When gaseous Ge(MeCp)2⁺ (doublet, rearranged, cation of: bis(methylcyclopentadienyl)germanium) is calculated with ωB97X-D3(BJ), the stockholder (Hirshfeld) charge on Ge is 0.40 e and the Hirshfeld spin population on the Ge atom is 0.02.
When gaseous GeH3(hmds)⁻ (doublet, anion of: (bis(trimethylsilyl)amino)germane) is calculated with ωB97X-D3(BJ) (remark: the ion is at best metastable), the stockholder (Hirshfeld) charge on Ge is 0.06 e, the minimum Hirshfeld atomic charge among terminal H atoms on the central Ge is -0.17 e, the highest Hirshfeld atomic charge of a terminal hydrogen bound to the central germanium is -0.11 e, the Hirshfeld charge of the N(SiMe₃)₂ ligand is -0.67 e, the Hirshfeld spin population on the Ge atom is 0.52 and the lowest Hirshfeld spin on a single terminal H at the Ge centre is 0.01.